Simulation summary

- otherwise clean Si(111)-2×2 with adatoms, reaction Br* + H* → HBr(g) (recombinative desorption) at an adatom and the nearest rest atom (Ge-Br and Ge-H), A_cell = 1.54 nm²: r2SCAN+rVV10 (remark: its k-points omit Γ, so the gap may be too wide) highest occupied level of the slab (before the step, relative to vacuum) -5.38 eV, lowest unoccupied level of the slab (before the step, relative to vacuum) -4.66 eV, highest occupied level of the slab (after the step, with any gaseous product gone, relative to vacuum) -5.08 eV, lowest unoccupied level of the slab (after the step, with any gaseous product gone, relative to vacuum) -4.36 eV
- clean anatase TiO2(101) surface, N atom (bonded to H and 2 C, and to Ti of the surface) of intact adsorbed HNMe2, at a coverage of 0.86/nm²: r2SCAN on r2SCAN+rVV10 geometries Bader charge of N (ground state) -1.22 e, Bader charge of N (with the core hole, counting its charge) -1.21 e, adsorbate's gain of Bader electrons with the core hole (which overstates the charge transfer) 0.17
- the gas-phase protolysis B(CH3)3 + CH3SH → B(CH3)2(SCH3) + CH4: ωB97M-V//ωB97X-D3(BJ) (remark: this method missed its lab check on activation energies) activation enthalpy at 298 K (from separated reactants, singlet path) 89.4 kJ/mol
- N on O's site near the interface of amorphous HfO2 on amorphous InGaZn4O7, 6.5 Å into the amorphous InGaZn4O7 from interface 2, at a site bonded to 1 Ga + 1 In + 2 Zn: HISS (remark: one site in one model; shallow levels aren't counted; includes a wider rearrangement of the stack; a more oxidized form may be more stable) stable charge with the Fermi level at the VBM of amorphous InGaZn4O7 5 e, stable charge with the Fermi level at the CBM of amorphous InGaZn4O7 -1 e
- sapphire (alumina), Ca–vacancy complex (Ca_{Al}–V_{O}), charge +2, spin 1/2, about C1 symmetry, nucleus: O with 3 Al at 1.89 to 2.02 Å and 1 Ca at 2.78 Å, with the most spin: r2SCAN on HSE06 geometries quadrupole coupling eQVzz/h of ¹⁷O -11.0 MHz, net spin on the atom (in its Voronoi cell) 0.683 electrons
- Si(OSiH3)(OH)2–OSiH3 + H2O (aqueous Si–O cleavage, SiO2 cluster model), associative route in pure H₂O, 4 explicit waters in addition to the reactants: LC-ωPBE-D3(BJ)/SMD//B3LYP-D4 (remark: this method missed its lab check) Gibbs energy of the fourth transition state relative to the separated reactants (Si-O breaks, 25 °C) 75.9 kJ/mol, Gibbs energy of the product complex relative to the separated reactants (25 °C) 31.3 kJ/mol
- elementary step AlH(CH3)Cl* + * → AlHCl* + CH3* on Al-terminated NiAl(100): optB88-vdW//rev-vdW-DF2 (remark: the same calculation in rev-vdW-DF2 missed its lab check) activation barrier from the adsorbed reactant 0.51 eV, energy of the transition state relative to the gas-phase reactant -2.05 eV
- the reaction MoBr4(g) + 12 SiHCl3(g) → MoSi2(s) + 4 SiBrCl3(g) + 6 SiCl4(g) + 6 H2(g): CCSD(T) with measured sublimation enthalpies and rev-vdW-DF2's formation energy of the solid reaction enthalpy at 298 K -4.60 eV
- amorphous InGaZnO4 surface with 6.9 OH groups per nm², band of the Si-O stretch of O bonded to Ga and Si (one mode per cell) at the reacting site before the step O-H* + O-SiH2(NEt2)* → (O)2SiH2* + HNEt2 (earlier: SiH2(NEt2)2 binds at O-H and loses NEt2 as HNEt2), 1.2 nm² per periodic cell: r2SCAN+rVV10 (remark: such values missed their lab check in r2SCAN+rVV10; one small patch, and a learned potential made the glass) harmonic wavenumber 976 cm-1, harmonic wavenumber with D in place of H 961 cm-1
- intermediate in the gas-phase ligand-exchange reaction IrF6 + In(CH3)3 → Ir(CH3)F5 + In(CH3)2F, quartet, whose only reacting bonds are the old Ir-F and the new In-F: PBE0-D3(BJ)//ωB97X-D3(BJ) (remark: not checked against measurements; strong spin-orbit coupling is left out) enthalpy at 298 K relative to the separated reactants -184.0 kJ/mol
- a (110) superlattice of perovskite SrTiO3 and CaTiO3, 2 and 2 cation planes in turn, stress-free, space group P-1, pseudocubic axes a ≤ b: PBEsol (remark: not checked against measurements) lattice constant a 3.840 Å, lattice constant b 3.851 Å, lattice constant c 3.860 Å, volume per formula unit 57.09 Å³, mean bond angle at the anions that join octahedra 160.8 degrees, largest deviation of a cell angle from 90° 0.2 degrees
- the aqueous half-reaction [GeCl(OH)4]⁻ + 2 H⁺ + 2 e⁻ ⇌ [GeCl(OH)2]⁻ + 2 H2O: ωB97M-V/C-PCM//B3LYP-D4 with no outer waters (remark: the same calculation in ωB97M-V/SMD missed its lab check) standard reduction potential vs SHE -0.14 V
- TiC (titanium carbide) in #225, migration of the Ar interstitial, in its equilibrium configuration Ar kicks out a host C atom and occupies its site: r2SCAN+rVV10 + harmonic transition-state theory on rescaled r2SCAN geometries and vibrations (remark: not checked against measurements; the lowest interstitial has a host atom off its site, which may take a high barrier to reach; the small cell strains the saddle, raising its energy; a lower path may have been missed; most of the impurity would be trapped at vacancies, so a measured diffusivity would be lower) log10 of the diffusivity in m²/s (100 °C) -83.1, log10 of the diffusivity in m²/s (400 °C) -48.9, log10 of the diffusivity in m²/s (800 °C) -33.1, activation energy of diffusion (Arrhenius slope at 400 °C) 5.67 eV, log10 of the diffusion prefactor D0 in m²/s (400 °C) -6.5
- aqueous [V(NH2OH)(H2O)5]³⁺, octahedral, triplet, ligand bound by 1 O on N, protonated at amine N; ligand, in any protonation state: hydroxylamine: ωB97M-V/SMD//B3LYP-D4 with 12 explicit outer waters total intrinsic atomic orbital charge on the outer waters 0.90 e
- α-quartz silica in #154, Ga–S complex (Ga_{Si}–S_{O}), charge +2, spin 1/2, about C1 symmetry, nucleus: O with 2 Si at 1.59 to 1.63 Å, 3.85 Å from the atom with the most spin: DD-PBE0 on HSE06 geometries isotropic ¹⁷O hyperfine coupling a -2.60 MHz, axial ¹⁷O hyperfine coupling b (A∥ = a + 2b) -0.57 MHz, quadrupole coupling eQVzz/h of ¹⁷O -5.79 MHz, net spin on the atom (in its Voronoi cell) 0.002 electrons
- NbN (niobium nitride) in #187, O in an interstitial position (O_{i}), P_H2O = P_H2 = 1 bar, solid solution only, compounds not considered: RPBE on rescaled r2SCAN geometries (remark: not checked against measurements) log10 of the solubility in O atoms per host atom (100 °C) -41.8, log10 of the solubility in O atoms per host atom (400 °C) -24.4, log10 of the solubility in O atoms per host atom (800 °C) -16.2